Computed values

Within HSE06 ΔSCF on r²SCAN geometries, the N-Cl pair (N_O–Cl_O) in alpha-Al₂O₃ (charge +2, atom: Cl with 1 N at 1.80 Å and 3 Al at 2.14 to 2.30 Å, part of the defect) (remark: such values missed their lab check, which had only other elements) is found to have a Cl 2p core-level shift with respect to Cl_O in the +1 charge state of 2.07 eV.
The Cl-Te pair (Clᵢ–Te_Si) in Si (charge +1, atom: Cl with 1 Si at 2.07 Å and 1 Te at 2.73 Å, part of the defect) was studied in HSE06 ΔSCF on r²SCAN geometries (remark: such values missed their lab check, which had only other elements; one k-point can split like atoms by about 0.3 eV), where its Cl 2p XPS chemical shift vs. interstitial Cl (q = +1) equals -1.22 eV.
Within HSE06 ΔSCF on r²SCAN geometries, the H-Cl pair (Hᵢ–Cl_Se) in 2H-WSe₂ (2H polytype, at the measured lattice, charge 0, atom: Cl with 2 W at 2.54 Å and 2 Se at 2.93 Å, part of the defect) (remark: such values missed their lab check, which had only other elements) is found to have a Cl 2p core-level shift with respect to Cl_Se in the +1 charge state of -2.11 eV.
Within PBEsol ΔSCF on r²SCAN geometries, the F-Cl pair (F_O–Cl_O) in monoclinic ZrO₂ (P2₁/c) (charge +2, on the O site with 3 Zr at 2.05 to 2.16 Å, atom: Cl with 5 Zr at 2.44 to 3.29 Å, 8 O at 2.64 to 3.03 Å and 1 F at 2.71 Å, part of the defect) (remark: such values missed their lab check, which had only other elements) is found to have a Cl 2p core-level shift with respect to Cl_O in the +1 charge state of 0.18 eV.